Computed values

- bare (100) face of TiN, reaction SiMe2(nOct)(NMe2) → C12H28NSi* + H* (by C-H scission, with the H going to the surface's N; SiMe2(nOct)(NMe2) = (dimethylamino)dimethyl(octyl)silane), slab cell with a surface area of 1.78 nm²: RPBE//r2SCAN+rVV10 (remark: r2SCAN+rVV10 missed its lab check on barriers; crowded by its periodic images) activation barrier (from the adsorbed state) 1.48 eV, transition-state energy (relative to the separated reactants) 2.58 eV
- amorphous Si3N4 with 4.3×10¹⁴ cm⁻² NH2 and 4.3×10¹⁴ cm⁻² NH, reaction N-H* + MoCl5 → N-MoCl4* + HCl at a full inhibitor layer of butyltrihydroxysilane (bound by Si(nBu)(OH)3 + NH2* → SiC4H11O3* + NH3; 3.4 per nm²), slab cell with a surface area of 1.16 nm²: optB88-vdW//r2SCAN+rVV10 (remark: not checked against measurements; a higher saddle may lie on the way; from a constrained structure, not a true saddle; its edge-sharing tetrahedra may be unusually reactive; its electronic state is in doubt; one patch of a glass that a learned potential made; the slab has a lower form) activation barrier (from the adsorbed state) 3.07 eV
- amorphous HfO2 with 6.7 OH per nm², reaction C6H6N* + H2O → aniline + OH* at a full inhibitor layer of aniline (bound by aniline + OH* → C6H6N* + H2O; 4.2 per nm²), 1.19 nm² cell: optB88-vdW//r2SCAN+rVV10 (remark: r2SCAN+rVV10 missed its lab check on layers' densities and losses; a higher saddle may lie on the way; one patch of a glass that a learned potential made) activation barrier (from the adsorbed state) 0.61 eV, transition-state energy (relative to the separated reactants) -0.34 eV
- H-passivated Ge(100)-2×1 with each dimer atom bonded to one H, reaction Ge-H* + MoO2Cl2 → Ge-(MoO2Cl2·H)*, slab cell with a surface area of 1.28 nm²: HSE06-D3(BJ)//r2SCAN+rVV10 (remark: r2SCAN+rVV10 missed its lab check on barriers) activation barrier (from the adsorbed state) 0.79 eV, transition-state energy (relative to the separated reactants) 0.12 eV
- clean distorted cubic-phase TaN(100), reaction Ru(dmbd)(CO)3 → C9H9O3Ru* + H* (by C-H scission, on the surface's metal atoms; Ru(dmbd)(CO)3 = tricarbonyl(2,3-dimethylbutadiene)ruthenium), slab cell with a surface area of 1.54 nm²: rev-vdW-DF2//r2SCAN+rVV10 (remark: r2SCAN+rVV10 missed its lab check on barriers; a structure isn't fully relaxed; includes a rearrangement of the surface; its electronic state is in doubt; other bonds change too; the adsorbed molecule has a nearly broken bond; the ideal slab's distortion is peculiar to this cell) activation barrier (from the adsorbed state) 0.91 eV
- bare TiC(100), reaction Ru(tmm)(CO)3 → Ru(tmm)(CO)2* + CO* (Ru(tmm)(CO)3 = tricarbonyl(trimethylenemethane)ruthenium), 1.21 nm² cell: r2SCAN+rVV10 (remark: this method missed its lab check on barriers; a lower, reacted state exists) activation barrier (from the adsorbed state) 0.76 eV
- OH-terminated wurtzite ZnO(0001) with a bridging hydroxyl density of 5.6 nm⁻², reaction C6H6N* + H* → aniline at a full inhibitor layer of aniline (bound by aniline + OH* → C6H6N* + H2O; 4.9 per nm²), slab cell with a surface area of 1.44 nm²: rev-vdW-DF2//r2SCAN+rVV10 (remark: r2SCAN+rVV10 missed its lab check on layers' densities and losses; the initial surface has a lower form; the polar slab has an unscreened field) activation barrier 1.63 eV, reaction energy (to the adsorbed products) 0.87 eV, reaction energy (to the separated products) 1.54 eV
- α-cristobalite SiO2(101) with 4.9 OCH3 per nm², reaction OMe* + MoOCl4 → MoOCl4(OMe)* (bound by one of its O in the place of that OMe), 1.63 nm² cell: optB88-vdW//r2SCAN+rVV10 (remark: r2SCAN+rVV10 missed its lab check on barriers; an unconfirmed saddle) activation barrier (from the adsorbed state) 1.24 eV, transition-state energy (relative to the separated reactants) 0.46 eV